Simulation summary

PET-MAD-S 1.6 (machine-learned potential) gives a (100)-oriented surface of orthorhombic Hg₄Se₂Te₃Zn (Imm2) (8.9 Å thick layer) a surface energy of 0.20 J/m². MACE-MPA-0 (machine-learned potential) gives a (100)-oriented surface of tetragonal NbSnY (P4/nmm) (6.2 Å thick layer) a surface energy of 1.31 J/m². PET-MAD-S 1.6 (machine-learned potential) predicts that a (100)-oriented surface of monoclinic Al₇Ca₃Mg₂ (C2/m) (13.8 Å thick layer) has a surface energy of 0.87 J/m². PET-OMat-S (machine-learned potential) gives the (110) surface of RhAu8 (I4/mmm) (12.1 Å film) a surface energy of 0.88 J/m².